First-principles data

- wurtzite ZnO in P6_3mc, pair made of a N atom occupying an O lattice site and an Ag atom occupying a Zn lattice site, charge -1, spin 1/2, about C3v symmetry, nucleus: Zn with 1 N at 1.92 Å and 3 O at 1.99 to 2.02 Å, 1.92 Å from the atom with the most spin, mean of 3 alike: PBEsol on HSE06 geometries C_Q(⁶⁷Zn) -17.5 MHz, ∫(ρ↑ − ρ↓) dV over the atom's Voronoi cell 0.017 electrons
- wurtzite AlN, pair made of a Zn atom occupying an Al lattice site and a Ge atom occupying an Al lattice site, charge -1, spin 1/2, about C1 symmetry, nucleus: Zn with 4 N at 2.01 to 2.06 Å, part of the defect, 3.24 Å from the atom with the most spin: r²SCAN on HSE06 geometries (remark: this charge is never the stable one) C_Q(⁶⁷Zn) 4.46 MHz, ∫(ρ↑ − ρ↓) dV over the atom's Voronoi cell 0.000 electrons
- InGaZnO4 in P2/m, pair made of a Sn atom occupying a Ga lattice site and a Li atom occupying a Zn lattice site, Ga and Zn ordered in rows, charge +1, spin 1/2, about C1 symmetry, nucleus: Zn with 4 O at 1.92 to 1.97 Å, 2.57 Å from the atom with the most spin: DD-PBE0 on HSE06 geometries C_Q(⁶⁷Zn) -8.22 MHz, ∫(ρ↑ − ρ↓) dV over the atom's Voronoi cell 0.007 electrons